Simulation summary

With r²SCAN+rVV10, we obtain for the reaction MoO2Cl2 → MoOCl2* + O* at a full inhibitor layer of acetylacetone (enol) (bound by Hacac → C5H7O2* + ½ H2; 2.7 per nm²) on clean (110) facet of W (1.48 nm² cell) (remark: not checked against measurements; from a constrained structure, not a true saddle; the top may be a constrained point on the way into the layer) a ΔE‡ relative to the separated reactants of -0.27 eV and a change in transition-state energy on inhibition, inhibited minus uninhibited, most favourable site on each surface of 4.75 eV. Calculations on P substituting for O in monoclinic hafnium oxide (P2$_{1}$/c) (threefold O site, charge +5, P relaxed off the site, like an interstitial beside a vacancy, no free-carrier scattering, 1e20 defects/cm³) with r²SCAN + T-matrix and Boltzmann transport (remark: this method missed its lab check on dopants that give free carriers; the defect's scattering is probably a little low; the host's anharmonic force constants fit less well than usual) yield an average phonon-defect scattering rate at 1.5 THz of 18 ns⁻¹, an average phonon-defect scattering rate at 2 THz of 60 ns⁻¹, an average phonon-defect scattering rate at 3 THz of 140 ns⁻¹, an average phonon-defect scattering rate at 4 THz of 160 ns⁻¹, an average phonon-defect scattering rate at 6 THz of 190 ns⁻¹ and an average phonon-defect scattering rate at 8 THz of 210 ns⁻¹. Calculations on HBr adsorbed on bare α-quartz SiO2(0001), closed by siloxane bridges (coverage 0.70 per nm², intact) with r²SCAN+rVV10 (remark: not checked against measurements) yield an E$_{ads}$ (negative for stable adsorption) of -0.21 eV. Calculations on AlClF$_{2}$ adsorbed on the Al/Co-terminated CoAl(110) surface with rev-vdW-DF2 (remark: this method missed its lab check) yield an adsorption energy (negative values indicate binding) of -2.01 eV and an E$_{form}$ using solid Al and HCl, HF and H$_{2}$ gases as references of -5.50 eV. With rev-vdW-DF2//r²SCAN+rVV10, we obtain for HBr adsorbed on Si(111), with one Cl on each top Si atom (coverage 0.87 per nm², intact) (remark: not checked against measurements) an E$_{ads}$ (negative for stable adsorption) of -0.14 eV. Calculations on a C atom (bonded to 3 H and Al) of intact adsorbed AlMe2Cl on clean C54-TiSi$_{2}$(001) slab (coverage 0.64 per nm²) with PBEsol ΔSCF on r²SCAN+rVV10 geometries (remark: not checked against measurements; the thin slab distorts; the surface is metastable, as it has a lower form; at best metastable, as a reacted form is lower) yield a C 1s core-electron binding energy shift (ΔCEBE) relative to C attached to 3 H and Al in an isolated (CH3)2AlCl molecule, once the adsorbate-free surface's work function is added of -2.32 eV. With ωB97M-V//ωB97X-D3(BJ), we obtain for MoCl(CO)₄⁻(g) → Mo(CO)₄(g) + Cl⁻(g) (remark: not checked against measurements) a reaction energy for dissociation at 0 K of 2.92 eV. With PBEsol (partly with r²SCAN force constants) + T-matrix and Boltzmann transport, we obtain for Fe substituting for In in indium gallium zinc oxide (R3m) (ordered model, charge +2, 3 unpaired electrons, no free-carrier scattering, 1e20 defects/cm³, averaged over directions) (remark: the same calculation in r2SCAN missed its lab check on dopants that give free carriers; the defect's scattering is probably a little low; leaves out scattering by the defect's spin or reorientation; the change in the bonds probably reaches beyond the atoms calculated; the real, disordered material conducts heat much less well) a LTC at 300 K with a 20 nm boundary MFP of 4.57 W m⁻¹ K⁻¹, a LTC at 300 K with a 100 nm boundary MFP of 7.51 W m⁻¹ K⁻¹ and a LTC at 300 K with a 1000 nm boundary MFP of 12.5 W m⁻¹ K⁻¹.